{"compound": "Cr5Fe", "space_group": "Cmmm", "method": "PET-OMat-S (machine-learned potential)", "remark": "without LO-TO splitting", "top optical phonon [cm-1]": 307}
{"compound": "HfCr3N2", "space_group": "P4mm", "method": "PET-OMat-S (machine-learned potential)", "remark": "without LO-TO splitting", "top optical phonon [cm-1]": 688}